Task: estimate the DFT-HSE06 result for the cesium thulium antimonide Cs3TmSb2 in Ibam (remark: 4f levels left out).
Answer: theoretical least direct gap 1.27 eV and theoretical band gap with spin-orbit coupling 1.24 eV